First-principles data

We ran HSE06 on CsRb3Gd4O8 (No. 166) and found that its calculated band-gap energy is 4.3 eV.
We ran HSE06 on Sn2Pb3Se2Te3 (No. 44) and found that its calculated band-gap energy is 0.3 eV.
When In2Al4P3Bi3 (P3m1) (on the lattice of In2Al4P3Sb3) is calculated with r2SCAN, the calculated band-gap energy is 0.0 eV.
We ran HSEsol+SOC on NiAgCu6 (No. 10) and found that its calculated band-gap energy is 0.0 eV.
We ran HSE06 on Si3Ge7 (No. 119) (uniaxially strained by +2.4% along [100]) and found that its calculated band-gap energy is 0.7 eV.
We ran RS-DDH on CaTl2CdF6 (No. 123) (under an applied pressure of 3 GPa) (remark: doubtful: the step to a band edge, which was taken from another method's bands, may not hold here) and found that its calculated band-gap energy is 6.3 eV.
We ran HSE06@PBE on Mg2Si (Fm-3m) (+2.4% uniaxial strain along [111], other dimensions held) and found that its calculated band-gap energy is 0.5 eV. Experiment gives unstrained Mg2Si (antifluorite, Fm-3m) a band gap of 0.78 eV.
We ran TM on UFe2Si2 (No. 139) and found that its calculated band-gap energy is 0.0 eV. Experimentally, it has a band gap of 0 eV (ThCr2Si2 type, a metal, no gap).
When NaIrS2 (P-3m1) is calculated with r2SCAN+D3(BJ), the calculated band-gap energy is 1.4 eV.
We ran optB88-vdW on HgInTeI (No. 156) (-1.6% (0001) biaxial strain) and found that its calculated band-gap energy is 0.9 eV.
We ran DD-RSH-CAM on Ge2H12B2N2 (No. 14) and found that its calculated band-gap energy is 6.6 eV.
We ran HISS on V5W2 (No. 166) and found that its calculated band-gap energy is 0.0 eV.
When Ba2ZrSTe2Se (No. 71) is calculated with HSE06, the calculated band-gap energy is 0.7 eV.
We ran HISS on AlAsSSe3 (No. 1) (uniaxially strained by +1.6% along [010]) and found that its calculated band-gap energy is 2.4 eV.
When BaAg2SiSe2Te2 (No. 42) (uniaxially strained by +2% along [001]) is calculated with PBEsol, the calculated band-gap energy is 0.3 eV.
When TaNbMn (No. 74) (ferromagnetic order) is calculated with mBEEF, the calculated band-gap energy is 0.0 eV.
When KGaSe2 (No. 122) (in the KInSe2 lattice) is calculated with HSE06, the calculated band-gap energy is 2.4 eV.
When PtPdFe3 (No. 107) is calculated with PBEsol+DMFT, the calculated band-gap energy is 0.0 eV.
When In3Al2Ga2P2As5 (No. 8) is calculated with r2SCAN+D3(BJ)-ATM, the calculated band-gap energy is 1.2 eV.
We ran HSE06 on CuGa2PS2 (No. 119) and found that its calculated band-gap energy is 1.6 eV.
We ran HSE06 on chalcopyrite silver indium ditelluride (under an applied pressure of 2 GPa) and found that its calculated band-gap energy is 1.1 eV. Experimentally, AgInTe2 (I-42d) at ambient pressure has a band gap of 0.99 eV (300 K, indirect, absorption).
When La4NiPdN4 (No. 65) (+3.6% (001) biaxial strain) is calculated with GAM, the calculated band-gap energy is 0.0 eV.
We ran LC-ωPBE on BiAsO4 (I41/amd) and found that its calculated band-gap energy is 10.0 eV.
When Mg3Lu4Ga (No. 123) is calculated with r2SCAN, the calculated band-gap energy is 0.0 eV.